Calculated properties

amorphous InGaZnO4 of low density (4.75 g/cm³), O atom (neighbours Ga at 1.82 Å (which has 4 O), In at 2.11 Å (5 O), In at 2.11 Å (5 O)), defect-free, quenched sample 5, 1 eV broadening, energy scale calibrated to ZnO's measured peak by LAK with a full core hole on r²SCAN geometries (remark: such values missed their lab check; a learned potential made the glass) => oxygen K-edge XAS onset (0.25 Mb cross-section threshold) 531.89 eV, normalized first moment of the O K-edge XAS spectrum over 528–548 eV 538.44 eV, location of the 1st of 4 maxima in the O K-edge absorption cross-section 533.5 eV, energy position of oxygen K-edge XANES peak 2 of 4 538.5 eV, O K-edge absorption peak energy (3rd of 4 peaks) 541.3 eV, energy of the 4th of 4 peaks in the oxygen K-edge X-ray absorption spectrum 546.4 eV
amorphous indium gallium oxide with an atomic In:Ga ratio of 2:1, O atom (neighbours Ga at 1.91 Å (which has 6 O), In at 2.06 Å (5 O), In at 2.12 Å (6 O)), defect-free, quenched sample 5, 1 eV broadening, energy scale calibrated to ZnO's measured peak by r²SCAN with half a core hole (remark: such values missed their lab check; a learned potential made the glass) => oxygen K-edge XAS onset (0.25 Mb cross-section threshold) 531.55 eV, normalized first moment of the O K-edge XAS spectrum over 528–548 eV 538.93 eV, location of the 1st of 4 maxima in the O K-edge absorption cross-section 533.4 eV, energy position of oxygen K-edge XANES peak 2 of 4 536.5 eV, O K-edge absorption peak energy (3rd of 4 peaks) 539.9 eV, energy of the 4th of 4 peaks in the oxygen K-edge X-ray absorption spectrum 541.7 eV
amorphous Ga-Zn oxide (Ga:Zn = 2:1), O atom (neighbours Ga at 1.86 Å (which has 5 O), Ga at 1.87 Å (4 O), Ga at 1.94 Å (4 O)), defect-free, quenched sample 3, 1 eV broadening, energy scale calibrated to ZnO's measured peak by r²SCAN with a full core hole (remark: such values missed their lab check; a learned potential made the glass) => oxygen K-edge XAS onset (0.25 Mb cross-section threshold) 532.88 eV, normalized first moment of the O K-edge XAS spectrum over 528–548 eV 538.91 eV, location of the 1st of 3 maxima in the O K-edge absorption cross-section 535.0 eV, energy position of oxygen K-edge XANES peak 2 of 3 538.4 eV, O K-edge absorption peak energy (3rd of 3 peaks) 546.1 eV
amorphous gallium zinc oxide with an atomic Ga:Zn ratio of 5:1, O atom (of a hydroxyl; neighbours Ga at 1.89 Å (which has 4 O), Ga at 1.94 Å (4 O); H at 0.968 Å; 0.97 Å from the defect) at interstitial H (charge +1; as a hydroxyl; nearest metals Ga at 2.5 Å, Ga at 2.6 Å, Ga at 3.1 Å, Ga at 3.4 Å and Ga at 3.5 Å), 1 eV broadening, energy scale calibrated to ZnO's measured peak by LAK with a full core hole on r²SCAN geometries (remark: such values missed their lab check; a learned potential made the glass) => oxygen K-edge XAS onset (0.25 Mb cross-section threshold) 534.60 eV, normalized first moment of the O K-edge XAS spectrum over 528–548 eV 539.40 eV, location of the 1st of 4 maxima in the O K-edge absorption cross-section 536.1 eV, energy position of oxygen K-edge XANES peak 2 of 4 539.2 eV, O K-edge absorption peak energy (3rd of 4 peaks) 543.7 eV, energy of the 4th of 4 peaks in the oxygen K-edge X-ray absorption spectrum 546.1 eV
amorphous indium gallium oxide with an atomic In:Ga ratio of 1:5, O atom (neighbours Ga at 1.88 Å (which has 4 O), Ga at 1.88 Å (4 O), Ga at 1.94 Å (4 O); 2.22 Å from the defect) at an O vacancy (charge +2; the missing O was bonded to 2 In and 2 Ga; nearest metals Ga at 1.7 Å, Ga at 2.2 Å, In at 2.5 Å, In at 2.9 Å and Ga at 3.1 Å), 1 eV broadening, energy scale calibrated to ZnO's measured peak by r²SCAN with half a core hole (remark: such values missed their lab check; a learned potential made the glass; includes a lasting rearrangement of the glass) => oxygen K-edge XAS onset (0.25 Mb cross-section threshold) 533.24 eV, normalized first moment of the O K-edge XAS spectrum over 528–548 eV 539.14 eV, location of the 1st of 3 maxima in the O K-edge absorption cross-section 535.4 eV, energy position of oxygen K-edge XANES peak 2 of 3 539.1 eV, O K-edge absorption peak energy (3rd of 3 peaks) 545.1 eV
a-In–Ga–Zn–O with cation ratio In:Ga:Zn = 3:2:1, O atom (neighbours Ga at 1.84 Å (which has 5 O), In at 2.03 Å (5 O), In at 2.15 Å (6 O)), defect-free, quenched sample 4, 1 eV broadening, energy scale calibrated to ZnO's measured peak by LAK with a full core hole on r²SCAN geometries (remark: such values missed their lab check; a learned potential made the glass) => oxygen K-edge XAS onset (0.25 Mb cross-section threshold) 532.14 eV, normalized first moment of the O K-edge XAS spectrum over 528–548 eV 538.42 eV, location of the 1st of 2 maxima in the O K-edge absorption cross-section 534.0 eV, energy position of oxygen K-edge XANES peak 2 of 2 536.8 eV